First-principles data

We ran Stillinger-Weber (force field) on CdHg4Te5 in I-4m2 and found that its shear modulus (Hill average) is 15.44 GPa, its Young's modulus (Hill average) is 41.31 GPa, its elastic constant C11 is 65.03 GPa, its elastic constant C12 is 27.51 GPa, its elastic constant C13 is 34.60 GPa and its elastic constant C33 is 57.84 GPa. As measured, Hg0.8Cd0.2Te (alloy, F-43m) has a Young's modulus of 48.1 GPa (single crystal, (111) face, Bridgman-grown).

We ran DFT-PBEsol on FeMnS<sub>2</sub>O<sub>8</sub> in C2/m (remark: doubtful: the gap is so narrow that the bands may be inverted) and found that its hole mass (harmonic mean over directions) is 5.469 m_e.

We ran PET-MAD-S 1.6 (machine-learned potential) on Al<sub>3</sub>CuPt in P3m1 and found that its lowest optical phonon at the zone centre (negative if imaginary) is 124.3 cm⁻¹.

We ran PET-OMat-S (machine-learned potential) on a neutral Sb vacancy in FeSb3 in Im-3 (32-atom cell, Fe-rich) and found that its formation energy is 2.13 eV.